First-principles data

RPBE gives C impurity at an interstitial site in the Σ75 asymmetric GB of fcc Ir, θ = 52.2°, (3 -4 0)/(2 -11 10) (160 sites prescreened with a machine-learned potential, this one at rank 82 from the most stable, 0.9 solute atoms per square nanometre) (remark: not checked against measurements) a segregation energy relative to the most stable bulk Ir site (negative = bound) of -0.72 eV.